SrCuZnGe2(1 0 0) [P4/nmm, No. 129], film thickness 4.3 Å; HSE03 (remark: doubtful: it includes the strain energy of another functional's geometry); surface energy 0.76 J/m^2
Ti2ZnSn [P4/mmm, No. 123], neutral vacant Ti site, 32-site supercell; DFT-HSE06; electronic density of states near the Fermi level (within about 0.4 eV) 0.535 states/eV per atom
Cu2CdGeSTe3 [Cm, No. 8], I substitutional on Te (site 1 of 2), site fraction 1/12; DFT-r2SCAN; substitution energy E_sub 0.44 eV
LaZnAl(1 1 0) [C2/m, No. 12], film thickness 3.9 Å; BLYP; electronic density of states near the Fermi level (within about 0.2 eV) 1.317 states/eV per atom
BaZnTiSe4 [P4/nbm, No. 125]; BEEF-vdW; hole effective mass (harmonic mean over directions) 0.778 mₑ
RuIr3Si2 [Pmc21, No. 26], Ni substitutional on Si (10-fold site), 6.25% Ni doping; DFT-HSE06; electronic density of states near the Fermi level (within about 0.4 eV) 0.350 states/eV per atom
hexagonal K3Bi [P63/mmc], (0001) surface, 16.3 Å film; DFT-PBEsol; surface energy 0.19 J/m^2
SrLaCu2Sb2(11-20) [P-3m1, No. 164], film thickness 8.8 Å; SG4; calculated band-gap energy 0.00 eV
PtNi2Ge4(10-11) [R-3m, No. 166], film thickness 9.8 Å; DFT-r2SCAN; electron work function 4.80 eV
TaIrRhZn [I-4m2, No. 119], Ga substitutional on Zn, 20% Ga doping; r2SCAN+SOC; electronic density of states near the Fermi level (within about 0.4 eV) 0.295 states/eV per atom
Pd2Ni2SnGe [P-1, No. 2]; DFT-r2SCAN; average distance d_avg from Ge to the 9 nearest atoms 2.549 Å
MnZrS3 [P21/m, No. 11]; DFT (LDA) (remark: doubtful: it includes the strain energy of another functional's geometry); formation enthalpy -1.26 eV/atom
RbCuCl3 [I4/mcm], (100) surface, 7.0 Å film; BEEF-vdW (remark: doubtful: it includes the strain energy of another functional's geometry); surface energy 0.15 J/m^2
Sr2IrNiO6(1 0 0) [I4/m, No. 87], film thickness 10.9 Å; DFT-r2SCAN; largest local magnetic moment (spin contribution) 1.623 μB
Zr2IrPtGaAl [Amm2, No. 38]; DFT-r2SCAN; volume 17.2 Å^3/atom
Ti3Al(10-10) [P63/mmc, No. 194], film thickness 19.7 Å; DFT-HSE06 (remark: doubtful); electron work function 3.39 eV